DFT results

- BiCl$_{6}$CuTl (C2): r2SCAN+rVV10 first-neighbor distance r(Cu–Cl) 2.29 Å, first-neighbor distance r(Bi–Cl) 2.62 Å, first-neighbor distance r(Tl–Cl) 3.09 Å
- AgBaLaSSe$_{2}$ (Cmcm): r2SCAN+rVV10 ⟨V$_{Bader}$⟩(Ag) 20.6 Å3, ⟨V$_{Bader}$⟩(Ba) 27.1 Å3, ⟨V$_{Bader}$⟩(La) 21.1 Å3, ⟨V$_{Bader}$⟩(Se) 34.2 Å3, ⟨V$_{Bader}$⟩(S) 27.2 Å3
- In$_{2}$Pd$_{9}$Y (P4/mmm): r²SCAN elastic constant C$_{11}$ 180 GPa, elastic constant C$_{12}$ 133 GPa, elastic constant C$_{13}$ 139 GPa, elastic constant C$_{33}$ 180 GPa, elastic constant C$_{44}$ 73.7 GPa, elastic constant C$_{66}$ 66.0 GPa
- Dy$_{2}$K$_{3}$O$_{6}$Y (C2/m): r²SCAN EFG V$_{zz}$ (Y) 8.32 ×10²¹ V/m², (V$_{xx}$ − V$_{yy}$)/V$_{zz}$ at the Y site 0.00
- Ag2CuPt2O6 (C2/m): r2SCAN+U maximum spin moment within an atomic sphere 0.71 μ_B
- CuRb$_{3}$Se$_{2}$ (R$\bar{3}$c): r2SCAN+rVV10 shear modulus of elasticity 5.7 GPa, E 15.6 GPa, Poisson's ratio 0.36, theoretical density 3.56 g/cc, bulk modulus B 18.6 GPa, universal anisotropy factor A$_{U}$ 0.38
- PtRu$_{4}$Zr$_{5}$ (P4/mmm): r²SCAN real dielectric function ε$_{1}$(633 nm) 1.3, dielectric loss factor ε″ at 633 nm wavelength 18
- PuSn$_{3}$ (Pm$\bar{3}$m): r²SCAN ΔE$_{f}$ -0.43 eV atom⁻¹
- AgGaIn$_{2}$ (P4/mmm): r²SCAN per-atom electron population of the occupied Ga(4s) states 1.4, barycentre of the filled part of the Ga 4s band referenced to the Fermi energy -4.81 eV, per-atom electron population of the occupied Ga(4p) states 1.7, barycentre of the filled part of the Ga 4p band referenced to the Fermi energy -3.92 eV
- Cu$_{2}$InO$_{4}$Y (P$\bar{3}$m1): HSE06 calculated energy band gap 1.91 eV
- AuF$_{6}$Ir (P$\bar{1}$): r2SCAN+rVV10 in-plane m$_{h}$* 2.7 m_0, m$_{dh}$* 8.9 m_0, N$_{V}$ (300 K) 6.7e+20 cm⁻³, ΔE to next VB (same spin) 0.22 eV, energy offset to the valence-band maximum of the other spin channel 0.01 eV
- AgO$_{4}$Te (P2/m): r2SCAN+rVV10 calculated energy band gap 0.76 eV
- ordered NaI$_{0.8}$Cl$_{0.2}$ (I4/mmm): r2SCAN+rVV10 hull distance 29 meV atom⁻¹, cohesive energy 2.86 eV atom⁻¹, theoretical density 3.55 g/cc, SOC-corrected formation energy -1.566 eV atom⁻¹
- ordered Sc$_{2}$In$_{0.5}$Al$_{0.5}$ (P$\bar{6}$m2): r²SCAN elastic constant C$_{11}$ 137 GPa, elastic constant C$_{12}$ 64.7 GPa, elastic constant C$_{13}$ 26.2 GPa, elastic constant C$_{33}$ 145 GPa, elastic constant C$_{44}$ 48.7 GPa
- CuRu$_{3}$Zr$_{4}$ (Pmmm): r²SCAN imaginary part of the interband dielectric function at 3 eV 17, imaginary part of the interband dielectric function at 5 eV 14
- CaF$_{6}$K$_{4}$ (R$\bar{3}$c): HSE06 calculated E$_{g}$ (direct) 8.39 eV, calculated SOC-corrected band gap 8.38 eV